Task: estimate the r2SCAN+rVV10 result for amorphous Al49Y26Si25 oxynitride with 16% N (remark: a learned potential made the glass).
Answer: material density 3.619 g cm⁻³, Young's modulus 128 GPa, average coordination number of the cations 4.83, average bond length d_avg 1.966 Å and per-atom formation energy -3.00 eV per atom

Task: estimate the r2SCAN+rVV10 result for amorphous 77.2SnO₂·8.7Ga₂O₃·14.1ZnO (remark: a learned potential made the glass).
Answer: material density 6.239 g cm⁻³, Young's modulus 114 GPa, average coordination number of the cations 5.47, average bond length d_avg 2.034 Å and per-atom formation energy -1.75 eV per atom

Q: What does r2SCAN+rVV10 give for amorphous 77.8TiO₂·8.1Ta₂O₅·14.1ZnO (remark: a learned potential made the glass)?
A: The material density is 5.001 g cm⁻³, the Young's modulus is 124 GPa, the average coordination number of the cations is 5.64, the average bond length d_avg is 1.964 Å and the per-atom formation energy is -3.09 eV per atom.

Task: estimate the r2SCAN+rVV10 result for amorphous 57.5Ga₂O₃·42.5ZnO (remark: a learned potential made the glass).
Answer: material density 5.204 g cm⁻³, Young's modulus 98.9 GPa, average coordination number of the cations 4.44, average bond length d_avg 1.911 Å and per-atom formation energy -1.90 eV per atom

Q: What does r2SCAN+rVV10 give for amorphous 13.6La₂O₃·86.4TeO₂ (remark: a learned potential made the glass)?
A: The material density is 5.616 g cm⁻³, the Young's modulus is 45.6 GPa, the average coordination number of the cations is 4.77, the average bond length d_avg is 2.173 Å and the per-atom formation energy is -1.71 eV per atom.

Q: What does r2SCAN+rVV10 give for a-Ag₅Ge₄₇Te₄₈ (remark: a learned potential made the glass)?
A: The material density is 5.650 g cm⁻³, the Young's modulus is 30.2 GPa, the mean coordination number is 3.21, the average bond length d_avg is 2.708 Å and the per-atom formation energy is 0.0702 eV per atom.

Task: estimate the r2SCAN meta-GGA result for Co₈₉Y₅B₆ metallic glass (remark: a learned potential made the glass).
Answer: material density 8.323 g cm⁻³, mean coordination number 12.3, average bond length d_avg 2.523 Å and per-atom formation energy 0.0671 eV per atom

Q: What does r2SCAN meta-GGA give for amorphous Co83Ta17 (remark: a learned potential made the glass)?
A: The material density is 11.01 g cm⁻³, the mean coordination number is 12.5, the average bond length d_avg is 2.573 Å and the per-atom formation energy is 0.0643 eV per atom.

Task: estimate the a learned potential result for a-Al₀.₅Si₀.₃₈La₀.₁₂O₁.₄₂₆N₀.₁₇₆.
Answer: mass density ρ_m 3.261 g cm⁻³, number density 77.29 atoms/nm³ and average coordination number of the cations 4.531

Q: What does r2SCAN+rVV10 give for a-Ag₂₀Ge₈Sb₁₆Te₅₆ (remark: a learned potential made the glass)?
A: The material density is 6.379 g cm⁻³, the Young's modulus is 28.5 GPa, the mean coordination number is 3.67, the average bond length d_avg is 2.845 Å and the per-atom formation energy is 0.0114 eV per atom.

Task: estimate the r2SCAN+rVV10 result for a-Ge₄₉Sb₁₉Te₃₂ (remark: a learned potential made the glass).
Answer: material density 5.635 g cm⁻³, Young's modulus 38.5 GPa, mean coordination number 3.23, average bond length d_avg 2.658 Å and per-atom formation energy 0.0957 eV per atom

Q: What does r2SCAN+rVV10 give for amorphous 57.1TiO₂·25.7Al₂O₃·17.1La₂O₃ (remark: a learned potential made the glass)?
A: The material density is 4.416 g cm⁻³, the Young's modulus is 112 GPa, the average coordination number of the cations is 5.67, the average bond length d_avg is 2.089 Å and the per-atom formation energy is -3.43 eV per atom.

Task: estimate the r2SCAN+rVV10 result for a-Ge₁₅As₃₅Se₅₀ (remark: a learned potential made the glass).
Answer: material density 4.421 g cm⁻³, Young's modulus 19.1 GPa, mean coordination number 2.65, average bond length d_avg 2.425 Å and per-atom formation energy -0.0841 eV per atom

Task: estimate the r2SCAN meta-GGA result for Zr₅₇Ti₄₃ metallic glass (remark: a learned potential made the glass).
Answer: material density 5.814 g cm⁻³, mean coordination number 12.0, average bond length d_avg 3.070 Å and per-atom formation energy 0.140 eV per atom

Task: estimate the r2SCAN meta-GGA result for amorphous Ni60Co24Hf16 (remark: a learned potential made the glass).
Answer: material density 10.59 g cm⁻³, mean coordination number 12.2, average bond length d_avg 2.574 Å and per-atom formation energy -0.145 eV per atom

Task: estimate the r2SCAN+rVV10 result for amorphous 15.6La₂O₃·84.4TeO₂ (remark: a learned potential made the glass).
Answer: material density 5.547 g cm⁻³, Young's modulus 42.2 GPa, average coordination number of the cations 4.76, average bond length d_avg 2.184 Å and per-atom formation energy -1.81 eV per atom